{"formula": "SSe₃Ti₂", "sg": "Pm", "xc": "r2SCAN+rVV10", "shear modulus [GPa]": 25.4, "Young's modulus [GPa]": 62.1, "Poisson ratio": 0.22, "density [g/cm³]": 4.71, "hydrostatic bulk modulus [GPa]": 30.9, "universal anisotropy index": 2.9}
{"formula": "Sr3Zn4Sn2", "sg": "C2/m", "xc": "r²SCAN", "shear modulus [GPa]": 28.1, "Young's modulus [GPa]": 68.3, "Poisson ratio": 0.22, "density [g/cm³]": 5.23, "hydrostatic bulk modulus [GPa]": 36.0, "universal anisotropy index": 1.6}
{"formula": "CaGaMgPt", "sg": "Amm2", "xc": "r²SCAN", "mean Bader charge (Ca) [e]": 1.36, "mean Bader charge (Mg) [e]": 1.39, "mean Bader charge (Pt) [e]": -2.39, "mean Bader charge (Ga) [e]": -0.36}
{"formula": "FeNiScSi₂", "sg": "I4̄m2", "xc": "r²SCAN", "field gradient Vzz (Sc) [×10²¹ V/m²]": -1.21, "field gradient's asymmetry (Sc)": 0.01, "quadrupole coupling size (Sc) [MHz]": 6.45, "highest NQR line (Sc) [MHz]": 1.38, "field gradient Vzz (Fe) [×10²¹ V/m²]": 1.95, "field gradient's asymmetry (Fe)": 0.48}